First-principles data

According to G0W0 from r²SCAN, with spin-orbit coupling where it matters, at 300 K, ilmenite-type ZnSiO3 (R-3) has a density-of-states mass of the holes by G0W0 of 7.13 mₑ. At the G0W0 from r²SCAN, with spin-orbit coupling where it matters, at 300 K level, RbNbS₂ (P6̄m2) (start: r²SCAN, carriers: holes) shows a density-of-states mass of the holes by G0W0 of 0.64 mₑ. According to G0W0 from r²SCAN, with spin-orbit coupling where it matters, at 300 K, ZrSnSi₂Se₆ (R3) (start: r²SCAN, carriers: holes) has a density-of-states mass of the holes by G0W0 of 4.75 mₑ. According to G0W0 from r²SCAN, with spin-orbit coupling where it matters, at 300 K, ScGeS₃ (P3̄1m) has a density-of-states mass of the holes by G0W0 of 5.11 mₑ. According to G0W0 from r²SCAN, with spin-orbit coupling where it matters, at 300 K, ordered Ba₀.₅Ca₀.₅In₂AsP (P3̄m1) (start: r²SCAN, carriers: holes) has a density-of-states mass of the holes by G0W0 of 0.26 mₑ. At the G0W0 from r²SCAN, with spin-orbit coupling where it matters, at 300 K level, InAlO₃ (R3̄) shows a density-of-states mass of the holes by G0W0 of 8.20 mₑ. At the G0W0 from r²SCAN, with spin-orbit coupling where it matters, at 300 K level, Ca3LaHfTa3O14 (R-3m) (start: r²SCAN, carriers: holes) shows a density-of-states mass of the holes by G0W0 of 2.74 mₑ.